optB88-vdW//rev-vdW-DF2 predicts that the reaction Ru(CH2CHCHCH2)(PhEt)* → Ru(CH2CHCHCH)(PhEt)* + H* on Ru(0001) precovered with 5.0 O per nm² (1.59 nm² cell, PhEt: ethylbenzene) (remark: the same calculation in rev-vdW-DF2 missed its lab check on clean surfaces' barriers; a pose with a barely broken bond is lower; an adsorbed state may be short-lived) has an energy barrier for the surface reaction from the adsorbed initial state of 0.72 eV. r2SCAN+rVV10//rev-vdW-DF2 gives the reaction Ir(C2H4)2(acac)* → Ir(CH3C(O)CC(CH3)O)(C2H4)2* + H* on Ir(211) precovered with 1.6 acac per nm² (1.82 nm² cell, acac: acetylacetonate) (remark: the same calculation in rev-vdW-DF2 missed its lab check on clean surfaces' barriers; the layer has a lower arrangement that the search missed; the layer rearranges into a higher form than its reference, and a lower one may exist; the search may have missed a lower arrangement of the layer) an energy barrier for the surface reaction from the adsorbed initial state of 0.75 eV, an apparent activation energy relative to the gas-phase reactant of -1.99 eV and a transition-state energy relative to that on the clean surface, both referenced to the gas phase of 1.00 eV. r2SCAN+rVV10//rev-vdW-DF2 gives the reaction Rh(EtCp)(cod)* → Rh(cod)* + (EtCp)* on Rh(211) precovered with 7.9 NH per nm² (1.78 nm² cell, cod: 1,5-cyclooctadiene) (remark: the same calculation in rev-vdW-DF2 missed its lab check on clean surfaces' barriers; only an estimate, as no saddle converged; the slab's lower magnetic state isn't used) an energy barrier for the surface reaction from the adsorbed initial state of 0.85 eV. r2SCAN+rVV10//rev-vdW-DF2 gives the surface reaction Al(CH3)3_ads → Al(CH3)2_ads + CH3_ads on Mo(110) with an O precoverage of 6.2 × 10¹⁴ atoms/cm² (A = 1.12 nm²) (remark: the same calculation in rev-vdW-DF2 missed its lab check on clean surfaces' barriers; an adsorbed state may be short-lived) an energy barrier for the surface reaction from the adsorbed initial state of 0.06 eV.